Simulation summary

Crystal; System; Functional; Remark; Segregation energy from a substitutional site in bulk CoSi2 (negative if bound) [eV]
Cl substituting for Co at the Σ3 (112)[1-10] symmetric tilt grain boundary in fluorite CoSi2; substituting on the most compressed Co site, one solute atom per 1.04 nm²; DFT (r2SCAN); not checked against measurements; 0.70
Cu substituting for Co at the coincidence interface of Si-terminated CoSi2(111) with bcc Ta(110); substituting on the most compressed Co site, one solute atom per 1.22 nm², matched at 5:8 surface cells, rotated by 24.7°, Ta strained by 0.5% and -1.5%; DFT (r2SCAN); "not checked against measurements; an idealized interface, with no sites tried inside the Ta"; 0.48